* Sc4CN (P2/m), N_i^×, 24-atom cell, from the pure elements: SevenNet-l3i5 (machine-learned potential) formation energy E_f -3.47 eV
* TiTa3Mg4N8 (R-3m), V_Ta^×, 32-atom cell, from the pure elements: r2SCAN formation energy E_f 4.31 eV
* NbZr2Hf2S10 (P3m1), V_Hf^× (site 1 of 2), 45-atom cell, from the pure elements: r2SCAN (remark: doubtful: it includes the strain energy of another functional's geometry) formation energy E_f 7.79 eV
* NbSn2S6, neutral S vacancy (next to 1 Nb and 2 Sn) in a sheet, 27-atom cell, from the pure elements: optB88-vdW (remark: doubtful: it includes the strain energy of another functional's geometry) formation energy E_f 1.34 eV
* Zr2S3 (P-31c), Xe_i^×, 40-atom cell, S-rich: optPBE-vdW (remark: doubtful: it includes the strain energy of another functional's geometry) formation energy E_f 5.69 eV
* Ba2Ag4SbAs3 (P-4m2), neutral Ag vacancy (site 3 of 3), 30-atom cell, from the pure elements: PBEsol formation energy E_f 0.41 eV
* Ti2S3 (P-31c), neutral S interstitial, 40-atom cell, Ti-rich: PBEsol formation energy E_f 4.46 eV
* MoZr2Mg (P4/mmm), H_i^×, 32-atom cell, from the pure elements: GAM (remark: doubtful: it includes the strain energy of another functional's geometry) formation energy E_f 0.01 eV
* Pt3HfS2Se6 (Cm), Hf_i^×, 24-atom cell, from the pure elements: r2SCAN+D3(BJ) formation energy E_f -1.77 eV
* TaTe2H (R3m), H_i^×, 28-atom cell, from the pure elements: PET-OMat-S+D3(BJ) (machine-learned potential) formation energy E_f 1.02 eV
* HfSc2B6 (P6/mmm), V_B^×, 27-atom cell, from the pure elements: PET-MAD-S 1.6 (machine-learned potential) formation energy E_f 2.98 eV
* SnGe6Se3Te4 (Cm), V_Ge^× (site 4 of 6), 42-atom cell, from the pure elements: PET-OMat-S (machine-learned potential) (remark: doubtful: it includes the strain energy of another functional's geometry) formation energy E_f -0.04 eV
* V6MoAl (Pm-3), neutral Al vacancy, 32-atom cell, from the pure elements: PBEsol formation energy E_f 4.19 eV
* Sc6SbAs3S2 (P-1), neutral As-on-Sc antisite (next to 3 As and 3 S), 36-atom cell, from the pure elements: r2SCAN formation energy E_f 4.38 eV
* Ag2Pd7Ca3 (C2/m), Pd_Ca^× (16-fold site), 36-atom cell, from the pure elements: r2SCAN formation energy E_f 2.37 eV
* Al2Ga2ZnMgO8 (Imm2), V_O^× (next to 2 Al, 1 Ga and 1 Mg), 28-atom cell, from the pure elements: PBEsol formation energy E_f 6.12 eV
* FeCsCl4 (Pnma), Cl_i^×, 24-atom cell, from the pure elements: r2SCAN+rVV10 (remark: doubtful: it includes the strain energy of another functional's geometry) formation energy E_f 0.24 eV
* Co8WNbTa2 (P3m1), W_Ta^× (next to 12 Co, 3 Ta and 1 W), 36-atom cell, from the pure elements: r2SCAN formation energy E_f 0.45 eV
* Ti5B2Se (I4/mcm), neutral H interstitial, 32-atom cell, from the pure elements: PET-OMat-S (machine-learned potential) formation energy E_f -1.01 eV
* Sc2YN (R-3m), V_Sc^×, 36-atom cell, from the pure elements: PBEsol formation energy E_f 3.05 eV
* AlAgSiTe4 (I-4), V_Si^×, 35-atom cell, from the pure elements: HSE06 (remark: doubtful: it includes the strain energy of another functional's geometry) formation energy E_f 2.40 eV
* Sn2GeSi (I-42d), neutral Si-on-Ge antisite, 32-atom cell, from the pure elements: MS1 (remark: doubtful: it includes the strain energy of another functional's geometry) formation energy E_f 0.30 eV
* Hf2PbBaO6 (Amm2), V_O^× (2-fold site), 30-atom cell, from the pure elements: SevenNet-0 (machine-learned potential) formation energy E_f 5.79 eV
* ZnRb2Ge (Cmcm), V_Zn^×, 32-atom cell, from the pure elements: MACE-MPA-0+D3(BJ) (machine-learned potential) formation energy E_f 0.91 eV
* VLa2MgO6 (R-3), v_O^×, 30-atom cell, from the pure elements: HSE06 (remark: doubtful: it includes the strain energy of another functional's geometry) formation energy E_f 4.86 eV
* PbTa2K3O9 (P-3m1), V_K^× (site 2 of 2), 30-atom cell, from the pure elements: PET-OMAD-S (machine-learned potential) formation energy E_f 4.98 eV
* Al6Pt4Ca (P-6m2), Al_Ca^×, 66-atom cell, from the pure elements: PET-OMat-S (machine-learned potential) formation energy E_f 2.47 eV
* Sc4AsSb2Bi (P2/m), neutral Bi-on-Sc antisite (next to 1 As, 2 Bi and 3 Sb), 32-atom cell, from the pure elements: r2SCAN formation energy E_f 3.65 eV
* Pb6S4SeTe (Cm), Te_S^× (site 2 of 4), 36-atom cell, from the pure elements: LDA formation energy E_f 0.65 eV
* Ca3Ni2Zn2Sb4 (P-3m1), neutral Zn-on-Ca antisite (9-fold site), 33-atom cell, from the pure elements: PBEsol formation energy E_f 2.36 eV
* WGaInO6 (P-421m), V_W^×, 36-atom cell, from the pure elements: r2SCAN formation energy E_f 17.53 eV
* GaIr3Y2 (R-3m), V_Y^×, 24-atom cell, from the pure elements: PET-OMAD-S (machine-learned potential) formation energy E_f 3.15 eV